Within r2SCAN+rVV10, the reaction [C2F3O2]* + Ru(tmm)(CO)3 → [C2F3O2]Ru(tmm)(CO)2* + CO (Ru(tmm)(CO)3 = tricarbonyl(trimethylenemethane)ruthenium) at a full inhibitor layer of CF3COOH (bound by CF3COOH → C2O2F3* + ½ H2; 6.1 per nm²) on clean Cu(111) surface (1.48 nm² periodic slab model) (remark: not checked against measurements; a higher saddle may lie on the way; a spectator ligand has slipped on or left its metal) is found to have a transition-state energy relative to the separated reactants of 2.43 eV and an activation barrier from the adsorbed state of 2.77 eV. Within rev-vdW-DF2//r2SCAN+rVV10, the reaction [C2H2O2]H* + RuO4 → [C2H2O2]ORuO2(OH)* at a full inhibitor layer of acetic acid (bound by AcOH → C2H3O2* + ½ H2; 7.6 per nm²) on clean Ru(0001) surface (1.57 nm² periodic slab model) (remark: not checked against measurements; from a constrained structure, not a true saddle) is found to have a transition-state energy relative to the separated reactants of 0.30 eV. The reaction O-H* + SiMe2Cl2 → O-SiMe2Cl* + HCl (SiMe2Cl2 = dichlorodimethylsilane) on OH-terminated amorphous SiO2 (4.1 OH nm⁻²) (1.45 nm² periodic slab model) was studied in r2SCAN+rVV10 (remark: this method missed its lab check on barriers; one patch of a glass that a learned potential made; the reference surface relaxed to a lower form; the slab has a lower form), where its transition-state energy relative to the separated reactants equals 0.21 eV. The reaction O-H* + Ti(NMe2)4 → O-Ti(NMe2)3* + HNMe2 (Ti(NMe2)4 = tetrakis(dimethylamido)titanium) at a full inhibitor layer of bis(dimethylamino)dimethylsilane (bound by SiMe2(NMe2)2 + H* → SiC4H12N* + C2H7N; 2.0 per nm²), less one molecule per cell, on OH-terminated amorphous TiO2 (4.1 OH nm⁻²) (1.46 nm² periodic slab model) was studied in HSE06-D3(BJ)//r2SCAN+rVV10 (remark: not checked against measurements; an unconfirmed saddle; one patch of a glass that a learned potential made), where its transition-state energy relative to the separated reactants equals -0.86 eV and its activation barrier from the adsorbed state equals 0.76 eV. Within optB88-vdW//r2SCAN+rVV10, the reaction Mo(CO)6 → MoC6O6(NH2)* (in which the surface's Si-N bond parts, with what it took from the surface in brackets) at a full inhibitor layer of trichloro(propyl)silane (bound by Si(nPr)Cl3 + H* → SiC3H7Cl2* + HCl; 2.6 per nm²) on amorphous Si3N4 with 4.3 NH2 and 4.3 NH per nm² (1.16 nm² cell) (remark: not checked against measurements; a higher saddle may lie on the way; an unconfirmed saddle; its edge-sharing tetrahedra may be unusually reactive; one patch of a glass that a learned potential made; the slab has a lower form) is found to have a transition-state energy relative to the separated reactants of 2.52 eV, an activation barrier from the adsorbed state of 3.33 eV and a TS energy on the inhibited surface relative to that on the uninhibited surface, each at its best site of 1.62 eV. The reaction Hf(NMe2)4 → C8H23HfN4* + H* (by C-H scission; Hf(NMe2)4 = tetrakis(dimethylamido)hafnium) at a full inhibitor layer of acetic acid (bound by AcOH → C2H3O2* + H*; 3.2 per nm²), less one molecule per cell, on clean TiSi2(001) with the C54 structure (1.57 nm² periodic slab model) was studied in optB88-vdW//r2SCAN+rVV10 (remark: not checked against measurements; the slab has a lower form), where its transition-state energy relative to the separated reactants equals -0.61 eV, its activation barrier from the adsorbed state equals 1.19 eV, its TS energy on the inhibited surface relative to that on the uninhibited surface, each at its best site equals 1.70 eV and its reaction energy to the adsorbed products, relative to the separated reactants equals -0.81 eV. The reaction [C6H6N]* + WF6 → F* + [C6H6N]WF5 at a full inhibitor layer of aniline (bound by aniline → C6H6N* + ½ H2; 4.5 per nm²) on clean (100) surface of TiN (1.78 nm² periodic slab model) was studied in optB88-vdW//r2SCAN+rVV10 (remark: not checked against measurements; from a constrained structure, not a true saddle; other bonds change too; the top may be a constrained point on the way into the layer), where its transition-state energy relative to the separated reactants equals 1.11 eV. The reaction Ru(EtCp)(dmpd) → Ru(dmpd)* + EtCp* (Ru(EtCp)(dmpd) = (2,4-dimethylpentadienyl)(ethylcyclopentadienyl)ruthenium) on clean W(110) surface (1.13 nm² periodic slab model) was studied in rev-vdW-DF2//r2SCAN+rVV10 (remark: r2SCAN+rVV10 missed its lab check on barriers; a higher saddle may lie on the way; crowded by its periodic images; the saddle may be that of another motion), where its transition-state energy relative to the separated reactants equals -2.80 eV. The reaction PH3(g) → PH2* + H* (dissociative adsorption) at the two atoms of one dimer (bare Si and bare Si) on clean silicon (001) 2×1 surface with one germanium atom in the nearest like top-layer site not bonded to the site (2.36 nm² simulation cell) was studied in RPBE//r2SCAN+rVV10 (remark: r2SCAN+rVV10 missed its lab check on barriers), where its transition-state energy relative to the separated reactants equals -0.02 eV and its reverse barrier equals 1.70 eV. The reaction PhCOOH → C7H5O2* + H* (by O-H scission; PhCOOH = benzoic acid) on OH-terminated amorphous Al2O3 (7.2 OH nm⁻²) (1.11 nm² periodic slab model) was studied in rev-vdW-DF2//r2SCAN+rVV10 (remark: r2SCAN+rVV10 missed its lab check on barriers; one patch of a glass that a learned potential made; other bonds change too; the slab has a lower form), where its transition-state energy relative to the separated reactants equals -1.18 eV. The reaction O-H* + Hf(NEtMe)4 → O-Hf(NEtMe)3* + HNEtMe (Hf(NEtMe)4 = tetrakis(ethylmethylamido)hafnium) at a full inhibitor layer of butylphosphonic acid (bound by BuPO3H2 + OH* → PC4H10O3* + H2O; 3.3 per nm²), less one molecule per cell, on OH-terminated amorphous HfO2 (6.7 OH nm⁻²) (1.19 nm² periodic slab model) was studied in optB88-vdW//r2SCAN+rVV10 (remark: not checked against measurements; one patch of a glass that a learned potential made), where its transition-state energy relative to the separated reactants equals -1.37 eV, its activation barrier from the adsorbed state equals 0.34 eV, its TS energy on the inhibited surface relative to that on the uninhibited surface, each at its best site equals 0.81 eV, its reaction energy to the adsorbed products, relative to the separated reactants equals -1.43 eV and its reaction energy between isolated reactants and isolated products equals -1.68 eV. The reaction Ru(tmm)(CO)3 → C7H5O3Ru* + H* (by C-H scission; Ru(tmm)(CO)3 = tricarbonyl(trimethylenemethane)ruthenium) at a full inhibitor layer of acetylacetone (enol) (bound by Hacac → C5H7O2* + ½ H2; 3.3 per nm²), less one molecule per cell, on clean Mo(110) surface (1.54 nm² periodic slab model) was studied in optB88-vdW//r2SCAN+rVV10 (remark: not checked against measurements), where its transition-state energy relative to the separated reactants equals 0.34 eV, its activation barrier from the adsorbed state equals 0.99 eV, its TS energy on the inhibited surface relative to that on the uninhibited surface, each at its best site equals 4.62 eV and its reaction energy to the adsorbed products, relative to the separated reactants equals -0.81 eV. Within ωB97M-V//r2SCAN+rVV10 with a CCSD(T) cluster correction, the reaction Si-H* + AsH3 → Si-AsH2* + H2 on H–Si(110) (every top-layer Si singly H-terminated) (1.25 nm² periodic slab model) (remark: r2SCAN+rVV10 missed its lab check on barriers) is found to have a transition-state energy relative to the separated reactants of 2.24 eV. Within PBE0-D3(BJ) on r2SCAN+rVV10 geometries, the reaction Si-OH + HCl → Si-Cl + H2O of one molecule with one Si-OH bond in SiO2 glass with six Si atoms per OH group (represented by Si36O75H6) (local environment of one typical 1.62 Å bond: 4 O around the attacked Si, 1 H and 1 Si on the leaving O, whose remaining bond makes 115° with that bond) (remark: barely checked against measurements; the glass is a bond-switching model; probably about 0.2 eV too low, to judge by coupled cluster on molecules; leaves out any barrier to the bond's final parting) is found to have an E_TS (vs. free gas + empty glass) of 1.01 eV and a barrier to reaction from the molecule's energetically most favourable state beside the bond of 1.16 eV.